We ran MS1 on HfTiSnO6 (space group #149) and found that its formation energy per atom is -2.8 eV/atom.